First-principles data

Task: estimate the r2SCAN, with independent particles result for cubic perovskite BaNbO3 (Pm-3m, #221).
Answer: film's extinction coefficient k at 365 nm 0.08 and film's refractive index n at 365 nm 1.77

Q: What does r2SCAN+rVV10 with the gap of HSE06, with independent particles give for ordered In0.75Ga0.25P (P-43m, #215)?
A: The film's extinction coefficient k at 365 nm is 1.12 and the film's refractive index n at 365 nm is 3.74.

Q: What does r2SCAN with the gap of HSE06, with independent particles give for AlGeO3 (R-3, #148)?
A: The film's extinction coefficient k at 365 nm is 0.07 and the film's refractive index n at 365 nm is 2.05.

Q: What does r2SCAN with the gap of HSE06, with independent particles give for Ba2VO4 (P21/c, #14)?
A: The film's extinction coefficient k at 365 nm is 0.05 and the film's refractive index n at 365 nm is 2.03.

Task: estimate the r2SCAN, with independent particles result for Ba2AgGa7 (P-4m2, #115).
Answer: film's extinction coefficient k at 365 nm 3.32 and film's refractive index n at 365 nm 1.90

Task: estimate the r2SCAN, with independent particles result for Hf2CN (R-3m, #166).
Answer: film's extinction coefficient k at 365 nm 1.08 and film's refractive index n at 365 nm 2.60

Q: What does r2SCAN+U with the gap of HSE06, with independent particles give for Y3VO6 (Cmc21)?
A: The film's extinction coefficient k at 365 nm is 0.12 and the film's refractive index n at 365 nm is 2.09.

Task: estimate the r2SCAN, with independent particles result for LaCu4Al (Cmmm, #65).
Answer: film's extinction coefficient k at 365 nm 2.22 and film's refractive index n at 365 nm 1.90